formula; system; functional; remark; result
SiHMe3 adsorbed on GaN(0001), with OH on three in four of the top Ga atoms and H2O on the rest; not dissociated, surface concentration 0.95E14 cm-2; ωB97M-V//r2SCAN+rVV10; "not checked against measurements; the slab has an unscreened polarization field; the surface is metastable, as it has a lower form"; electronic adsorption energy ΔE_ads, exothermic negative -0.38 eV
the aqueous cleavage of the Si-C bond of SiF3-C6H5 (a cluster model of a low-k film, as made or after a plasma) by water; 3 further explicit waters, in pure water, associative path; r2SCAN-D4/SMD//B3LYP-D4; this method missed its lab check; "Gibbs free energy of the reactant complex relative to the separated reactants at 25 °C 18.8 kJ/mol; ΔG_TS1 relative to the sum of the isolated reactants (Si–O bond making, T = 25 °C) 26.5 kJ/mol; Gibbs free energy change for forming the intermediate adduct from the separated reactants at 25 °C 15.0 kJ/mol; Gibbs energy at 25 °C of the second activated complex (Si–C bond scission and 3 hydrogen transfers) taking the separated reactants as zero 99.1 kJ/mol; free energy of the product complex with respect to the isolated reactants at 25 °C -81.5 kJ/mol"
hydroxylated SnO₂(110) surface of rutile carrying 4.7 terminal plus 4.7 bridging OH per nm²; "Cl atom (in Cl5Si2; bonded to Si; one of 5 alike) of the adsorbed product of the step O-H* + Si2Cl6 → O-Si(SiCl3)Cl2* + HCl (SiCl3 = trichlorosilyl), surface coverage 0.78 nm⁻²"; PBEsol ΔSCF on r2SCAN+rVV10 geometries; "its lab check passed, but had no case like this; the product may have lower forms"; Cl 2p3/2 binding energy (referenced to the vacuum level of the adsorbate-free surface, calibrated to one measured line) 205.13 eV
Sc-for-Se substitution in a freestanding 2H-phase WSe₂ monolayer; -; rev-vdW-DF2; such values missed their lab check; "ε(+/0) − E_v 0.10 eV; E_c − ε(+/0) 1.50 eV; Fermi-level position of the +1/0 charge-state transition, with the vacuum level as zero -5.21 eV; ε(0/-) − E_v 1.17 eV; E_c − ε(0/-) 0.43 eV; Fermi-level position of the 0/-1 charge-state transition, with the vacuum level as zero -4.14 eV"